Computed values

F at a vacancy of Ni near Ni on Al's site in Ni2Al3 (P-3m1) (replacing one 1a Al atom) was studied in PBEsol (remark: not checked against measurements), where its formation energy relative to that of off-center F on Al's site, at the 1a Al site equals -0.82 eV. A surface O atom (bonded to 2 Ga, and to Si of the adsorbate; level with the adsorbate-free surface's top heavy atom) beside reacted SiH4 (split into SiH3 (on O) and H (on Ga)) on bare (010) β-Ga$_{2}$O$_{3}$ (at a coverage of 0.73/nm²) was studied in HSE06 ΔSCF on r2SCAN+rVV10 geometries (remark: its lab check passed, but had no case like this; the surface is metastable, as it has a lower form; other products may be lower), where its O 1s core-level binding energy (CLBE, from the surface's pre-adsorption vacuum level, aligned to one measured peak) equals 537.35 eV and its O 1s chemical shift referenced to the substrate's own O 1s line equals 1.06 eV.